Calculated properties

Within r2SCAN+D3(BJ), a neutral Cl-on-Br antisite (site 1 of 2) in ReCl2Br2 (space group Immm) (30-atom cell, from the pure elements) is found to have a defect formation energy of -0.28 eV.
Within PET-MAD-S 1.6 (machine-learned potential), the neutral Sr_i defect in orthorhombic Sr4PtPd5P6 (space group Immm) (32-atom cell, μi = μi(pure element)) is found to have a defect formation energy of 2.77 eV.
The neutral V_Zr defect in monoclinic CuZrBr6 (space group C2) (32-atom cell, μi = μi(pure element)) was studied in BEEF-vdW (remark: doubtful: it includes the strain energy of another functional's geometry), where its defect formation energy equals 8.61 eV.
The neutral V_O defect in quadruple perovskite CaCu3Mn4O12 (space group Im-3) (40-atom cell, μi = μi(pure element)) was studied in PBEsol (remark: doubtful), where its defect formation energy equals 3.06 eV.
Within r2SCAN, the neutral V_S defect in trigonal PbCd2STe2 (space group P3m1) (24-atom cell, μi = μi(pure element)) is found to have a defect formation energy of 2.00 eV.
The neutral V_Bi defect (6-fold site) in ikunolite (Bi4S3) (supercell size: 28 atoms, chemical potential limit: Bi-rich) was studied in rVV10, where its defect formation energy equals 1.16 eV.
The neutral S_Se defect (site 5 of 6) in trigonal TaSn3S2Se6 (space group P3m1) (36-atom cell, μi = μi(pure element)) was studied in r2SCAN (remark: doubtful: it includes the strain energy of another functional's geometry), where its defect formation energy equals -0.22 eV.
Within r2SCAN, a neutral N vacancy (site 3 of 8) in InGa5Al2N8 (space group P3m1) (48-atom cell, from the pure elements) is found to have a defect formation energy of 4.27 eV.
Within PET-MAD-S 1.6 (machine-learned potential), the neutral V_Ag defect (site 1 of 2) in trigonal Ba2Ag (space group P31m) (supercell size: 27 atoms, chemical potential limit: Ba-rich) is found to have a defect formation energy of 0.61 eV.
The neutral Hf_i defect in orthorhombic HfZr3O8 (space group C222) (36-atom cell, μi = μi(pure element)) was studied in vdW-DF-cx (remark: doubtful: it includes the strain energy of another functional's geometry), where its defect formation energy equals 3.22 eV.
A neutral Zr vacancy in Zr2AlN (space group R-3m) (52-atom cell, from the pure elements) was studied in HSE06 (remark: doubtful: it includes the strain energy of another functional's geometry), where its defect formation energy equals 3.12 eV.
The neutral Ti_Mo defect (next to 3 Co, 10 Mo and 1 Ti) in monoclinic TiMo6Co (space group C2/m) (24-atom cell, μi = μi(pure element)) was studied in r2SCAN, where its defect formation energy equals -0.76 eV.